Q: What does PBEsol ΔSCF on r2SCAN+rVV10 geometries give for a W atom (bonded to O and 4 Cl, and to 2 Ir of the surface) of intact adsorbed WOCl4 on clean Ir(111) surface (coverage 0.98 per nm²) (remark: not checked against measurements; partly dissociated, with a bond stretched by over 18%; at best metastable, as a reacted form is lower; less sure for a transition metal in a compound)?
A: The ΔBE(W 4f7/2) vs. W bonded to O and 4 Cl in WOCl4(g) (adsorbate-free surface work function added) is -3.92 eV.

Task: estimate the all-electron r2SCAN ΔSCF on r2SCAN+rVV10 geometries result for a W atom (bonded to O and 4 Cl) of gaseous tetrachlorooxotungsten (WOCl4) (isolated molecule) (remark: its lab check passed, but lacked some of these elements; less sure for a transition metal in a compound).
Answer: W 4f7/2 core-level shift with respect to W bound to 6 F atoms in gaseous WF6 -2.93 eV

Task: estimate the RPBE ΔSCF on r2SCAN+rVV10 geometries result for a W atom (in F5W; bonded to 5 F, and to Rh of the surface) of the adsorbed product of the step WF6 → WF5* + F* on clean Rh(111) surface (coverage 1.01 per nm²) (remark: not checked against measurements; the product may have lower forms; less sure for a transition metal in a compound).
Answer: EB(W 4f7/2) + Φ(adsorbate-free surface) − EB(W 4f7/2 of W bonded to 6 F in gas-phase WF6) -6.17 eV